r²SCAN predicts that Li3HoEr2Se6 (C2/m) has an electron density of states mass of 1.2 m_e, an effective density of conduction states at 300 K of 3.1e+19 per cm³, a distance to the next conduction band of 0.57 eV, a hole mass of 0.78 m_e, a hole density of states mass of 2.2 m_e and an effective density of valence states at 300 K of 8.3e+19 per cm³.

r²SCAN gives As6O13 (P21/m) an electron density of states mass of 0.39 m_e, an effective density of conduction states at 300 K of 6.1e+18 per cm³, a distance to the next conduction band of 1.65 eV, a hole mass of 3.1 m_e, a hole density of states mass of 8.5 m_e and an effective density of valence states at 300 K of 6.2e+20 per cm³.